compound	space group	system	theory	remark	result
gas-phase reaction RuCpI(CO)2 → RuI(CO)2 + Cp	-	-	a collision-limit estimate on ωB97M-V//PBE0-D3(BJ)	not checked against measurements	log10(k∞,max/s⁻¹) at 200 °C -19.9; log10(k∞,max/s⁻¹) at 300 °C -12.7; log10(k∞,max/s⁻¹) at 400 °C -7.7
monoclinic ZrO₂	P2₁/c, No. 14	substitutional Ga on the Zr site (Ga_Zr), charge -1, atom: O with 1 Ga at 2.11 Å and 3 Zr at 2.14 to 2.29 Å, 2.1 Å from the defect	PBEsol ΔSCF on r2SCAN geometries	such values missed their lab check	O 1s core-level shift relative to the same site in the perfect crystal -0.45 eV; O 1s XPS chemical shift vs. the mean of all oxygen sites in the defect-free crystal -0.23 eV
amorphous In-Zn oxide (In:Zn = 1:5)	-	O atom (bonded to 1 In and 3 Zn; 3.01 Å from the defect) at an O vacancy holding one H (charge -1; as H on metal; the missing O was bonded to 4 Zn; nearest metals Zn at 1.8 Å, Zn at 1.9 Å, Zn at 2.2 Å, Zn at 2.8 Å and Zn at 3.4 Å)	r²SCAN	not checked against measurements; a learned potential made the glass; it may ionize in a larger cell; metals trap two of the electrons, and in HSE06 such forms are almost never as stable as charge +1; without the cell's charged background, about 0.2 eV higher per unit of positive charge; with the core hole its sign may differ	initial-state chemical shift of the O 1s binding energy from its mean in the defect-free film 0.27 eV; defect-induced initial-state shift in the O 1s binding energy of the same atom -0.04 eV
gas-phase dissociation SiMe2I2⁻ → SiMe2I + I⁻	-	-	ωB97M-V//ωB97X-D3(BJ)	not checked against measurements	ΔE of dissociation at 0 K 1.09 eV
dissociation of adsorbed P2 into 2 adsorbed P atoms on Ir(111)	-	-	optB88-vdW//rev-vdW-DF2	the same calculation in rev-vdW-DF2 missed its lab check	activation barrier relative to the adsorbed reactant 0.05 eV
the Si adatom on Si-terminated MnP-type NiSi(011)	-	ideal cut, lowest-energy termination	r2SCAN + transition-state theory with r2SCAN vibrations	this method missed its lab check on pure metals' adatoms	log10 of the single-defect diffusivity transverse to [100] in cm² s⁻¹ at 300 °C -5.2; lg(δD) for surface mass transport, δD in cm³/s, T = 100 °C, across [100], stoichiometric crystal -15.4; lg(δD) for surface mass transport, δD in cm³/s, T = 300 °C, across [100], stoichiometric crystal -13.4; lg(δD) for surface mass transport, δD in cm³/s, T = 400 °C, across [100], stoichiometric crystal -12.9
a-In–Ga–Zn–O with cation ratio In:Ga:Zn = 2:3:1	-	In atom (neighbours O at 2.04, 2.04, 2.05 and 2.07 Å; nearest metal Zn at 3.21 Å; 3.02 Å from the defect) at an O vacancy (charge +1; the missing O was bonded to 2 In and 1 Ga; nearest metals In at 2.3 Å, In at 2.4 Å, Ga at 2.9 Å, In at 3.0 Å and Zn at 3.4 Å)	r²SCAN	a learned potential made the glass; it may ionize in a larger cell; this form is never the stable one in HSE06	s-orbital spin population in the atom's PAW sphere 0.006 electrons; α minus β p-electron population in the atom's PAW sphere 0.000 electrons; d component of the site-projected spin magnetisation (PAW sphere) 0.000 electrons
the reaction cyclo[C(CH2CH3)CH2CH2CH2CHCH]* → cyclo[C(CH2CH3)CH2CH2CHCHCH]* + H* on Mo(111)	-	-	RPBE//rev-vdW-DF2	-	activation barrier relative to the adsorbed reactant 0.27 eV